Simulation summary

* gas-phase formation of SiBr₃Cl and Al(CH₃)₂Br from SiBr₄ and Al(CH₃)₂Cl via ligand exchange: ωB97X-D3(BJ) Si-Cl distance (new bond, first product) 2.02 Å, Mayer bond order (MBO) of the newly formed Si–Cl bond in the first product 1.26, Hirshfeld partial charge on the Si atom of the first product 0.28 e, d(Al–Br) of the new bond in the second product 2.27 Å, MBO of the newly formed Al–Br bond in product 2 1.12, partial atomic charge of aluminum in the second product (Hirshfeld method) 0.55 e
* diffusion of the interstitial H along the Σ3 (112)[1-10] symmetric tilt grain boundary in CsCl-type IrAl: DFT (PBEsol) (remark: not checked against measurements) migration barrier E_m, [11̄0] direction 0.89 eV, migration barrier E_m, [111̄] direction 1.02 eV, excess migration barrier over bulk for the easiest direction 0.34 eV, migration barrier in the easiest direction minus the bulk's, plus the segregation energy -0.63 eV